rigid-ion Morse (force field) gives ordered Ba₀.₅Ca₀.₅TiO₃ (Imm2, orthorhombic) (remark: doubtful) a shear modulus (Hill average) of 95.23 GPa, a Young's modulus (Hill average) of 240.3 GPa, a Poisson's ratio (Hill average) of 0.262, a longitudinal speed of sound in a polycrystal of 7.651 km/s, a transverse speed of sound in a polycrystal of 4.346 km/s and an elastic Debye temperature of 625.6 K.
PET-OMat-S (machine-learned potential) predicts that PtIn₂ (I4/mcm, tetragonal) (same cell size and shape as PtTl₂) has a shear modulus (Hill average) of 12.95 GPa, a Young's modulus (Hill average) of 35.39 GPa, an elastic constant C11 of 70.58 GPa, an elastic constant C12 of 26.46 GPa, an elastic constant C13 of 25.15 GPa and an elastic constant C33 of 109.1 GPa.
SevenNet-0 (machine-learned potential) gives In₂SiF₆ (Fm-3m, cubic) a shear modulus (Hill average) of 2.56 GPa, a Young's modulus (Hill average) of 7.38 GPa, an elastic constant C11 of 26.60 GPa, an elastic constant C12 of 17.59 GPa, an elastic constant C44 of 1.72 GPa and a Poisson's ratio (Hill average) of 0.440.
MACE-MPA-0 (machine-learned potential) predicts that K₂La₂Si₃O₁₀ (I4/mmm, tetragonal) has a shear modulus (Hill average) of 73.44 GPa, a Young's modulus (Hill average) of 182.8 GPa, an elastic constant C11 of 236.6 GPa, an elastic constant C12 of 102.9 GPa, an elastic constant C13 of 71.00 GPa and an elastic constant C33 of 150.6 GPa.
In experiments on Te (P3121), the shear modulus is 16 GPa (trigonal), the Young's modulus is 41 GPa, the C11 is 32.7 GPa (trigonal, single crystal), the C12 is 8.6 GPa (trigonal, adiabatic), the C13 is 25 GPa (trigonal, single crystal) and the C33 is 71.7 GPa (trigonal, single crystal, 298 K). SevenNet-l3i5 (machine-learned potential) predicts that trigonal Te (P3121) has a shear modulus (Hill average) of 6.18 GPa, a Young's modulus (Hill average) of 17.15 GPa, an elastic constant C11 of 29.18 GPa, an elastic constant C12 of 18.84 GPa, an elastic constant C13 of 25.62 GPa and an elastic constant C33 of 44.19 GPa.
EAM (force field) gives CoAlNi (P3m1, trigonal) (remark: doubtful: it relaxed to a cell whose proportions differ from the given one's by over 8%) a shear modulus (Hill average) of 37.01 GPa, a Young's modulus (Hill average) of 97.42 GPa, an elastic constant C11 of 150.5 GPa, an elastic constant C12 of 64.02 GPa, an elastic constant C13 of 49.76 GPa and an elastic constant C33 of 167.2 GPa.
PET-OMAD-S (machine-learned potential) predicts that Cd₃Hg₃SSe₅ (P3m1, trigonal) has a shear modulus (Hill average) of 13.79 GPa, a Young's modulus (Hill average) of 37.99 GPa, an elastic constant C11 of 70.75 GPa, an elastic constant C12 of 45.51 GPa, an elastic constant C13 of 37.82 GPa and an elastic constant C33 of 81.86 GPa.
LDA predicts that Li8TiO6 (P63cm) has a shear modulus (Hill average) of 53.65 GPa, a Young's modulus (Hill average) of 133.1 GPa, an elastic constant C11 of 150.6 GPa, an elastic constant C12 of 57.77 GPa and an elastic constant C13 of 51.35 GPa.
PET-MAD-S 1.6+D3(BJ) (machine-learned potential) predicts that Ge3Si3N8 (R-3m) has a shear modulus (Hill average) of 212.8 GPa, a Young's modulus (Hill average) of 507.6 GPa, an elastic constant C11 of 602.0 GPa, an elastic constant C12 of 129.6 GPa, an elastic constant C13 of 88.16 GPa and an elastic constant C33 of 662.2 GPa.
SevenNet-l3i5 (machine-learned potential) gives CoCuAg₂ (P4/mmm, tetragonal) a shear modulus (Hill average) of 44.41 GPa, a Young's modulus (Hill average) of 120.6 GPa, an elastic constant C11 of 234.5 GPa, an elastic constant C12 of 63.30 GPa, an elastic constant C13 of 120.2 GPa and an elastic constant C33 of 195.0 GPa.
MACE-MPA-0 (machine-learned potential) gives Ti₅NbN₆ (P-3m1, trigonal) a shear modulus (Hill average) of 155.7 GPa, a Young's modulus (Hill average) of 388.7 GPa, an elastic constant C11 of 456.8 GPa, an elastic constant C12 of 142.3 GPa, an elastic constant C13 of 178.8 GPa and an elastic constant C33 of 402.3 GPa.
MACE-MPA-0 (machine-learned potential) predicts that LaLuS₃ (C2/m, monoclinic) has a shear modulus (Hill average) of 15.19 GPa, a Young's modulus (Hill average) of 42.14 GPa, a Poisson's ratio (Hill average) of 0.387, a longitudinal speed of sound in a polycrystal of 3.872 km/s, a transverse speed of sound in a polycrystal of 1.662 km/s and an elastic Debye temperature of 191.8 K.